foordite SnNb2O6(100)/HfO2(011) (Pbca); r2SCAN+rVV10; interface separation energy: 0.99 J m-2; shortest interatomic distance across the interface: 2.13 Å; interfacial dipole energy: 0.12 eV
tetragonal MoO2(100)/defect chalcopyrite ZnIn2Se4(100); r2SCAN+rVV10 (remark: this method failed a lab check: work of separation); interface separation energy: 0.76 J m-2
cubic BaMoO3(100)/trigonal Te(10-10); r2SCAN+rVV10 (remark: this method failed a lab check: work of separation); interface separation energy: 1.07 J m-2
R-3m Ba3As2O8(01-12) on F-43m InSb(110); r2SCAN+rVV10; interface separation energy: 0.41 J m-2; shortest interatomic distance across the interface: 2.23 Å; interfacial dipole energy: -1.06 eV
P6/mmm SrAg5(10-10) on I4/mmm Bi2O2Se(112); r2SCAN+rVV10 (remark: this method failed a lab check: work of separation); interface separation energy: 1.56 J m-2
Im-3m Ta(100) on I4/mcm Ni2B(101); r2SCAN+rVV10; interface separation energy: 5.39 J m-2; shortest interatomic distance across the interface: 2.25 Å; ΔΦ (Ta relative to Ni2B): -0.95 eV
Ir(111)/Ti-terminated PbTiO3(100) interface; r2SCAN+rVV10 (remark: this method failed a lab check: a work of adhesion's change between two substrates); work of interfacial separation per unit area: 1.62 J m-2; W_ad (capped at 2γ_metal): 1.62 J m-2; contact angle (CA): 116 degrees
TaN(10-10) (P-6m2)/cubic LaH2(111); r2SCAN+rVV10; interface separation energy: 2.14 J m-2; shortest interatomic distance across the interface: 2.27 Å; ΔΦ (TaN relative to LaH2): 2.92 eV